{"compound": "ScGaAlN3", "space_group": "P3m1", "system": "Si substituting for Ga (site 2 of 2), 1 in 6", "method": "DFT (PBE)", "substitution energy [eV]": 0.05}
{"compound": "AlN", "system": "point defect In_{Al}, 1 of 18 replaced", "method": "DFT (PBE)", "remark": "doubtful: it includes the strain energy of another functional's geometry", "substitution energy [eV]": 3.63}
{"compound": "GeSi4", "space_group": "Cm", "system": "P substituting for Si (site 6 of 8), 1 in 24", "method": "PET-OMAD-S (machine-learned potential)", "substitution energy [eV]": 0.20}
{"compound": "NiAs-type TiAs", "system": "point defect Fe_{Ti}, doped at 1 in 18, biaxially strained by -0.8% in the (0001) plane", "method": "PET-OMat-S (machine-learned potential)", "substitution energy [eV]": 1.97}
{"compound": "YRu2Si2", "space_group": "I4/mmm", "system": "point defect Hf_{Y}, 1 of 5 replaced", "method": "r2SCAN meta-GGA", "substitution energy [eV]": 1.10}
{"compound": "VNb2CN2", "space_group": "P-6m2", "system": "point defect Mo_{V}, 1 of 4 replaced", "method": "DFT (PBE)", "remark": "doubtful: it includes the strain energy of another functional's geometry", "substitution energy [eV]": 0.60}
{"compound": "CoAg", "space_group": "R-3m", "system": "point defect Cd_{Ag}, 1 of 16 replaced", "method": "r2SCAN meta-GGA", "remark": "doubtful: it includes the strain energy of another functional's geometry", "substitution energy [eV]": -0.30}
{"compound": "Hf3ZrO8", "space_group": "Amm2", "system": "point defect Sc_{Hf} (site 1 of 2), 1 of 6 replaced", "method": "r2SCAN meta-GGA", "remark": "doubtful", "substitution energy [eV]": 3.04}